PBE gives Ru7U4Ge6 in Im-3m, No. 229 a maximum on-site magnetic moment of 1.19 μB, a μ_0M_s of 0.17 T, a spin polarization ratio at the Fermi energy (absolute value) of 57 % and a magnetic energy difference ΔE = E_other − EFM (lowest-energy other order) of 18 meV per magnetic atom. r2SCAN predicts that NaCo3CrS5 in Cm has a maximum on-site magnetic moment of 2.75 μB, a μ_0M_s of 0.00 T and a magnetic energy difference ΔE = E_other − EFM (lowest-energy other order) of -120 meV per magnetic atom. r2SCAN predicts that VRhO4 in C2/m, No. 12 (remark: the magnetic order is undecided) has a maximum on-site magnetic moment of 0.16 μB, a μ_0M_s of 0.03 T, a spin polarization ratio at the Fermi energy (absolute value) of 40 % and a magnetic energy difference ΔE = E_other − EFM (lowest-energy other order) of 2.5 meV per magnetic atom. r²SCAN+rVV10 gives CrMn4S5 in Cmc21, No. 36 a maximum on-site magnetic moment of 4.11 μB, a μ_0M_s of 0.00 T and a magnetic energy difference ΔE = E_other − EFM (lowest-energy other order) of -158 meV per magnetic atom. PBE gives MnTaP in Pnma, No. 62 a maximum on-site magnetic moment of 0.50 μB, a μ_0M_s of 0.00 T, a spin polarization ratio at the Fermi energy (absolute value) of 0.0 % and a magnetic energy difference ΔE = E_other − EFM (lowest-energy other order) of -6 meV per magnetic atom. r2SCAN gives MnFeSc2O6 in P21/c a maximum on-site magnetic moment of 3.77 μB, a μ_0M_s of 0.00 T and a magnetic energy difference ΔE = E_other − EFM (lowest-energy other order) of -125 meV per magnetic atom. r2SCAN predicts that CrNd2N3S in P4/nmm, No. 129 (remark: 4f moments left out) has a maximum on-site magnetic moment of 0.81 μB, a μ_0M_s of 0.00 T, a spin polarization ratio at the Fermi energy (absolute value) of 0.0 % and a magnetic energy difference ΔE = E_other − EFM (lowest-energy other order) of -22 meV per magnetic atom. r2SCAN predicts that Tc2Os2Sr3O12 in Cm, No. 8 has a maximum on-site magnetic moment of 1.28 μB, a μ_0M_s of 0.00 T, a spin polarization ratio at the Fermi energy (absolute value) of 0.0 % and a magnetic energy difference ΔE = E_other − EFM (lowest-energy other order) of -262.2 meV per magnetic atom.